Computed values

* diamond cubic Si (space group Fd3̄m), substitutional antimony neighboring substitutional selenium, charge 0, spin 1/2, about C3v symmetry, nucleus: Si with 4 Si at 2.34 to 2.36 Å, 5.79 Å from the atom with the most spin, mean of 3 alike: r2SCAN on HSE06 geometries (remark: probably depends on the cell's size; the isotropic part lacks core polarization) isotropic part of the ²⁹Si hyperfine tensor -19.6 MHz, ²⁹Si dipolar hyperfine coupling T (A∥ = a_iso + 2T) -0.49 MHz
* 4H-SiC, oxygen incorporated on the carbon sublattice neighboring silicon on the carbon site, 4H polytype, charge +1, spin 1/2, on the hexagonal site of C and the quasi-cubic site of C, about Cs symmetry, nucleus: Si with 4 C at 1.86 to 1.90 Å, 3.1 Å from the atom with the most spin, mean of 2 alike: HSE (remark: this charge is never the stable one; the isotropic part lacks core polarization) isotropic part of the ²⁹Si hyperfine tensor -15.8 MHz, ²⁹Si dipolar hyperfine coupling T (A∥ = a_iso + 2T) -0.93 MHz